compound; space group; case; method; DOS near EF (about ±0.4 eV) [states/eV per atom]
tetragonal Sc₂ZrIr₉; P4/mmm, #123; -; r²SCAN+D3(BJ)+SOC; 0.858
trigonal Hf₃Zr₃PdSb₂; P31m, #157; neutral antisite Hf on the Zr sublattice, supercell size: 27 atoms; SCAN+rVV10; 0.636